First-principles data

strontium nickelate (#186), free holes | HSE06 + spin-orbit coupling | highest power factor over relaxation time (300 K): 15 ×10¹⁰ W/(m K² s) | highest power factor over relaxation time (600 K): 41 ×10¹⁰ W/(m K² s) | highest power factor over relaxation time (900 K): 53 ×10¹⁰ W/(m K² s)
CuAuSe4 (P21/m) | r2SCAN | quadrupole coupling size (Au): 306 MHz | highest NQR line (Au): 153 MHz
BaBiSbO$_{6}$ (#163), bismuth antisite on the antimony site ($\mathrm{Bi_{Sb}}$), equilibrated with the crystal's decomposition phases | r2SCAN with HSE06 band edges | formation energy with Fermi level at valence band top (charge 0): 0.02 eV
Mn$_{4}$Pd$_{5}$Au (#12), 197Au Mössbauer spectroscopy | r2SCAN | quadrupole splitting (Au): 1.50 mm/s | field gradient Vzz (Au): 12.6 ×10²¹ V/m² | field gradient's asymmetry (Au): 0.91
FrCuMnF6 (P-1) | HSE06 | calculated band gap: 3.5 eV
Ag5Mg3F12 (P-62m) | r2SCAN | universal anisotropy index: 0.30
Ti$_{5}$VCo$_{6}$ (#71) | r2SCAN + spin-orbit coupling | orbital moments (spins along a, V): -0.006 μB | orbital moments (spins along b, V): -0.007 μB
BiCu2NpO2S2 (P4mm) | r2SCAN | magnetisation: 0.36 T